First-principles data

compound  functional  result
I-42d AgInS2(101) on F-43m CdSe(110), fit 2  r2SCAN+rVV10 with HSE06 band edges  valence band offset (AgInS<sub>2</sub> relative to CdSe) 0.0916 eV; conduction band offset (AgInS<sub>2</sub> relative to CdSe) 0.155 eV
P42/mnm MgF2(100) on R-3 ZnSnF6(01-12), fit 2  r2SCAN+rVV10 with HSE06 band edges  valence band offset (MgF<sub>2</sub> relative to ZnSnF<sub>6</sub>) -0.220 eV; conduction band offset (MgF<sub>2</sub> relative to ZnSnF<sub>6</sub>) 3.09 eV
triclinic Mg<sub>2</sub>V<sub>2</sub>O<sub>7</sub>(001)/palmierite-type Sr<sub>3</sub>V<sub>2</sub>O<sub>8</sub>(0001) stack  r2SCAN+rVV10 with HSE06 band edges  valence band offset (Mg<sub>2</sub>V<sub>2</sub>O<sub>7</sub> relative to Sr<sub>3</sub>V<sub>2</sub>O<sub>8</sub>) -1.28 eV; conduction band offset (Mg<sub>2</sub>V<sub>2</sub>O<sub>7</sub> relative to Sr<sub>3</sub>V<sub>2</sub>O<sub>8</sub>) -2.29 eV
monoclinic Al<sub>2</sub>O<sub>3</sub>(100)/orthorhombic CsPbBr<sub>3</sub>(010) stack  r2SCAN+rVV10 with HSE06 band edges  valence band offset (Al<sub>2</sub>O<sub>3</sub> relative to CsPbBr<sub>3</sub>) -2.70 eV; conduction band offset (Al<sub>2</sub>O<sub>3</sub> relative to CsPbBr<sub>3</sub>) 2.27 eV